Simulation summary

compound; symmetry; system; method; remark; result
the aqueous cleavage of the Si-O bond of SiF3-OTi(OH)3 (a cluster model of a silicate of Ti) by OH⁻; -; 3 further explicit waters, etchant at 1 mol/L, an alternative to the lowest path found, associative path; ωB97M-V/SMD//B3LYP-D4; "this method missed its lab check; the metal has fewer neighbors than in many solids, so may react far more easily than its film; the metal may hold too few waters; forms with a further bridge, which can be much lower, were left out"; Δ‡G at 25 °C (greatest increase from the reactants or any preceding local minimum) 52.1 kJ/mol
oxidation of Si(SiH3)2(OH)-H at its Si-H bond by H2O2 with F⁻ ions in aqueous solution (cluster model of Si); -; 3 more explicit waters, c(etchant) = 1 mol/L, etchant preassembled, oxidation in multiple steps; PBE0-D3(BJ)/SMD//B3LYP-D4; this method missed its lab check; "ΔG(separated reactants → reactant complex) at 25 °C 8.4 kJ/mol; ΔGIM relative to the sum of the isolated reactants (adduct intermediate, T = 25 °C) 48.6 kJ/mol; G(TS2) − G(separated reactants) for H–O bond making, Si–H and O–O bond breaking and H transfer at 25 °C 79.1 kJ/mol; relative free energy of the product complex (PC) at 25 °C, with the sum of the isolated reactants set to zero -420.2 kJ/mol"
W/Cu(110) (single adatom, 3% biaxial compression); -; -; transition-state theory on PBEsol with r²SCAN+rVV10's prefactor; "not checked against measurements; the adatom is metastable, as it's lower once it enters or rearranges the surface; the adatom is partly embedded, or the surface buckles under it; the prefactor is assumed, and may be tenfold off; only a scale, as the barrier is under 3 kT"; rate constant kex(400 °C) per path for exchange with a surface atom 4e+11 s⁻¹
a-InGaZnO (In:Ga:Zn = 3:2:1); -; "Zn atom (bonded to 4 O and 1 H; to 5 O without the defect; 1.76 Å from the defect) at an O vacancy with one H 2.9 Å away (charge -1; as H on metal; the missing O was bonded to 1 In, 1 Ga and 2 Zn; the metals nearest to the vacant site are Ga at 1.7 Å, In at 1.9 Å, Zn at 2.2 Å, Zn at 2.3 Å and In at 3.6 Å)"; DFT (r2SCAN); "such values missed their lab check; a learned potential made the glass; it may ionize in a larger cell; metals trap two of the electrons, and in HSE06 such forms are almost never as stable as charge +1"; "C_Q (e²qQ/h) of ⁶⁷Zn 12.4 MHz; quadrupole asymmetry parameter η 0.30"
clean Ta(110); -; "C atom (in C5H12AlO; bonded to 2 H and Al, and to 3 Ta of the surface) of reacted AlMe2(OiPr) (split into C5H12AlO (on Ta) and H (on Ta)), 0.81 nm⁻² coverage"; RPBE ΔSCF on r²SCAN+rVV10 geometries; "not checked against measurements; other products may be lower"; C 1s CLS (reference: C bonded to 3 H and Al in gas-phase Al(CH3)2(OiPr), work function φ of the adsorbate-free surface added) -1.48 eV
loss of one H atom from adsorbed N2H4 to the Mo(110) surface, leaving NH2NH* and H*, at a (CH3)3CN precoverage of 2.9 per nm²; -; periodic surface cell of 1.75 square nanometres; harmonic transition-state theory on optB88-vdW//rev-vdW-DF2; the same calculation in rev-vdW-DF2 missed its lab check on clean surfaces' barriers; "log10 of the forward rate coefficient in s⁻¹ at 200 °C 9.3; log10 of the forward rate coefficient in s⁻¹ at 300 °C 10.0; log10 of the forward rate coefficient in s⁻¹ at 400 °C 10.5; log10 of the reverse rate constant in s⁻¹ at 300 °C, per site at unit coverages -3.7"
aqueous reaction Si(NH2)2F-NHSiH3 + HF2⁻ (Si–N scission, SiN_x cluster model); -; associative pathway, 6 additional explicit waters, etchant concentration 1 mol/L; r²SCAN-D4/SMD//B3LYP-D4; "this method missed its lab check; probably overstates the barrier, as another protonated group would leave first; another path, with a much lower barrier, may be taken instead; ωB97M-V's Si-N barriers are far below those from measured etch rates"; "ΔG‡(25 °C, largest rise from reactants or any earlier minimum, incl. off-path) 65.4 kJ/mol; log10 of the reaction rate per bond in 1/s from the Eyring equation at 25 °C with 1 M etchant 1.3"
bixbyite In2O3; Ia-3, #206; Cr dopant on an In site, charge +2, spin 1/2, on the In site with 6 O at a mean 2.19 Å, about C2 symmetry, nucleus: In with 6 O at 2.09 to 2.37 Å, 3.86 Å from the atom with the most spin, mean of 2 alike; PBEsol on HSE06 geometries; -; "¹¹⁵In nuclear quadrupole coupling constant -180 MHz; local spin population from Voronoi analysis 0.001 electrons"
the second intermediate in the aqueous cleavage of the Ge-Ge bond of Ge(OGeH3)2(GeH3)-GeH3 (a cluster model of germanium under its native oxide) by HF; -; "3 further explicit waters, etchant at 1 mol/L, associative path; at this point: with the bond broken and a new group on the center"; B3LYP-D4/C-PCM; -; "r(Ge–Ge_leaving) 4.561 Å; d(Ge–F) of the new bond 1.801 Å; angle between the newly formed bond and the leaving-group bond 150 deg"
adsorbed Ga monomer on clean W2N(001) in the tetragonal β-Mo2N-type phase; -; -; transition-state theory on r²SCAN+rVV10 with rev-vdW-DF2's prefactor; "this method missed its lab check on barriers; the slab's magnetism may be an artefact; the surface is metastable, as it has a lower form"; "surface-diffusion hop rate per path, lowest-barrier direction, 25 °C 4.9e-05 s⁻¹; surface-diffusion hop rate per path, lowest-barrier direction, 100 °C 0.13 s⁻¹; surface-diffusion hop rate per path, lowest-barrier direction, 250 °C 1100 s⁻¹; surface-diffusion hop rate per path, lowest-barrier direction, 400 °C 160000 s⁻¹"
gas-phase dissociative electron attachment e⁻ + Mo(NMe2)2 → Mo(NMe2)⁻ + NMe2; -; -; CCSD(T)//ωB97X-D3(BJ); not checked against measurements; 0 K thermochemical threshold energy 2.66 eV
reaction MoH2Cp2(g) + 2/3 Si3H8(g) → MoSi2(s) + 2 CpH(g) + 8/3 H2(g); -; -; rev-vdW-DF2; this method missed its lab check, putting depositions too far uphill; "electronic energy of reaction -1.71 eV; Gibbs free energy change at 200 °C for gaseous reactants and products each at 1 bar -3.43 eV; Gibbs free energy change at 300 °C for gaseous reactants and products each at 1 bar -3.78 eV; Gibbs free energy change at 400 °C for gaseous reactants and products each at 1 bar -4.12 eV"
MoN; Pnma, #62; K diffusion via vacancies, replacing molybdenum, paired with a molybdenum vacancy, with b < c < a; RPBE on r²SCAN geometries; "the same calculation in r2SCAN missed its lab check; the perfect host can distort, which makes this less sure; a structure wasn't relaxed in its final electronic state"; activation energy of diffusion at a fixed vacancy concentration 2.04 eV
ZnGaInO4; -; PKA on the O sublattice, layered, Ga/Zn-ordered structure, axes b < a < c, bonded to 3 In and 1 Zn, 182-atom cell at 0 K, kicked along [-0.74 1 -0.52], 51° from pointing at a bonded neighbour, on a line that passes 0.7 Å from the Ga atom 3.8 Å ahead, one trajectory after a recoil of 17.2 eV; r²SCAN molecular dynamics; "may be off, as a trajectory didn't conserve energy well; may depend on the k-points and the cell's size"; "excess potential energy over the defect-free crystal at t = 3.12 fs 1.04 eV; excess potential energy over the defect-free crystal at t = 3.91 fs 1.55 eV; excess potential energy over the defect-free crystal at t = 5.49 fs 2.67 eV; excess potential energy over the defect-free crystal at t = 8.8 fs 4.50 eV; excess potential energy over the defect-free crystal at t = 12.37 fs 5.83 eV; excess potential energy over the defect-free crystal at t = 18.28 fs 8.34 eV"
hydroxylated wurtzite ZnO(0001), with 5.6 bridging OH per nm²; -; Hf atom (bonded to 3 N and C, and to 2 O of the surface) of intact adsorbed HfCp(NMe2)3, coverage 0.92 per nm²; PBEsol ΔSCF on r²SCAN+rVV10 geometries; "not checked against measurements; the slab has an unscreened polarization field; partly dissociated, with a bond stretched by over 18%; a bond of the surface opens; less sure for a transition metal in a compound"; Hf 4f7/2 core-level shift relative to Hf bonded to 3 N and 5 C in gas-phase HfCp(NMe2)3 -2.15 eV
InSb (F-43m) with Si on 6.25% of the Sb sites (9.0×10²⁰ cm⁻³); -; periodic array of neutral dopants, at the undoped r2SCAN+rVV10 lattice, no spin-orbit coupling; HSE06 on r²SCAN geometries; not checked against measurements; "free-hole-to-acceptor ratio p/NA 1; theoretical forbidden energy gap of the dopant-free host 0.315 eV"
3C-SiC; F-43m; interstitial N, 3C polytype, charge 0, C2v symmetry; RPBE at r²SCAN's lattice; -; N–C bond length at the defect 1.391 Å
gaseous Si2H5Cl; -; name: chlorodisilane; binary-encounter-Bethe (BEB) theory on G0W0 levels//ωB97X-D3(BJ); not checked against measurements; energy of the electron-impact ionisation cross-section maximum 62 eV
cubic BAs; F-43m; interstitial He, in the lowest form on its migration path; DFT (PBEsol); not checked against measurements; V_rel (q = 0) 4.5 Å^3
sapphire (Al2O3); -; Hf-La pair (Hf_Al–La_Al), charge +2, spin 1/2, about C1 symmetry, nucleus: O with 4 Al at 1.83 to 1.97 Å, 2.73 Å from the atom with the most spin; hybrid DFT (HSE06); -; "¹⁷O isotropic hyperfine coupling constant -4.17 MHz; anisotropic ¹⁷O hyperfine coupling constant b (A∥ = a + 2b) -4.84 MHz; oxygen-17 quadrupole coupling constant (QCC) 2.17 MHz; η 0.65; local spin population from Voronoi analysis 0.026 electrons; s-orbital spin population in the atom's PAW sphere 0.001 electrons"
reaction Ir(C2H4)2(acac)(g) + 43/2 O3(g) → Ir(s) + 7 CO2(g) + 2 CO(g) + 43/2 O2(g) + 15/2 H2O(g); -; acac: acetylacetonate; optB88-vdW//rev-vdW-DF2; this method missed its lab check, putting depositions too far uphill; "electronic energy of reaction -72.48 eV; Gibbs free energy change at 200 °C for gaseous reactants and products each at 1 bar -83.09 eV; Gibbs free energy change at 300 °C for gaseous reactants and products each at 1 bar -85.34 eV; Gibbs free energy change at 400 °C for gaseous reactants and products each at 1 bar -87.54 eV"
Ge4SeS3; P-1, #2; Re dopant on a Ge site, ordered alloy, host site 2i (neighbors: 2 × S, 1 × Se, ⟨d⟩ = 2.48 Å); r²SCAN+rVV10 with HSE06 band edges; "spin-orbit coupling matters here, and is left out; less sure for a partly filled d or f shell"; "charge-state transition level (+1/0) referenced to the VBM 0.28 eV; donor ionization energy (+1/0) 1.34 eV; acceptor ionization energy (0/−1) 0.60 eV; charge-state transition level (0/−1) under the CBM 1.02 eV"
monoclinic HfO2; -; Mg-Sc pair (Mg_Hf–Sc_Hf), charge 0, spin 1/2, about C1 symmetry, nucleus: Sc with 7 O at 2.10 to 2.28 Å, part of the defect, 2.28 Å from the atom with the most spin; DD-PBE0 on HSE06 geometries; not checked against measurements; eQV_zz/h at the ⁴⁵Sc nucleus -17.9 MHz
cubic CdTe; -; Ti dopant on a Cd site, lowest-energy configuration for each charge state; DD-r²SCAN; not checked against measurements; one third of the trace of the isotropic elastic dipole tensor, Tr(P)/3, in the 0 charge state (positive if the defect expands the lattice) -0.2 eV